When orthorhombic BaCaTi2O6 (Pmm2, #25) is calculated with DFT-HSE06, the volume is 12 Å³ per atom.
We ran DFT-r2SCAN on orthorhombic Sn$_2$Cd$_6$S$_4$TeSe$_3$ (Fmm2) and found that its volume is 23 Å³ per atom.
When La2Cu2Al5Ga (Amm2) is calculated with DFT-PBEsol, the volume is 19 Å³ per atom.
We ran SevenNet-l3i5 (machine-learned potential) on rhombohedral Al$_3$Fe$_8$ (R$\bar{3}$m) and found that its volume is 12 Å³ per atom.
When monoclinic In$_3$Ga$_2$P$_2$Sb$_3$ (Cm) is calculated with DFT-r2SCAN, the volume is 29 Å³ per atom.
We ran DFT-PBEsol on rhombohedral BiCaO$_3$ (R$\bar{3}$) and found that its volume is 15 Å³ per atom.
When tetragonal Ga$_2$PdCo$_2$IrMn$_2$ (P$\bar{4}$m2) is calculated with DFT-r2SCAN, the volume is 13 Å³ per atom.
When cubic NiIrTi$_6$ (Pm$\bar{3}$) is calculated with DFT-PBEsol, the volume is 15 Å³ per atom.
We ran DFT-r2SCAN on orthorhombic SrBaGe$_2$ (Pmc2$_1$) and found that its volume is 31 Å³ per atom.
When orthorhombic MgSrCl$_4$ (Cmmm) is calculated with DFT (LDA), the volume is 26 Å³ per atom.
When monoclinic InCu$_2$Y$_2$ (C2/m) is calculated with PET-OMAD-S (machine-learned potential), the volume is 21 Å³ per atom.
We ran DFT-r2SCAN on Ba2SrCaSe2S2 (P2/m) and found that its volume is 31 Å³ per atom.